Simulation summary

r2SCAN + transition-state theory gives V_O in a-In-Ga-O (In:Ga = 1:2) (remark: a learned potential made the glass; not checked against measurements) a standard deviation among samples of the activation energy of the defect diffusivity D, charge +2, 100 to 400 °C of 0.40 eV.

r2SCAN + transition-state theory predicts that V_O defect in amorphous In-Ga-Zn oxide, In/Ga/Zn = 4/1/1 (remark: a learned potential made the glass; not checked against measurements) has a standard deviation among samples of the activation energy of the defect diffusivity D, charge +2, 100 to 400 °C of 0.28 eV.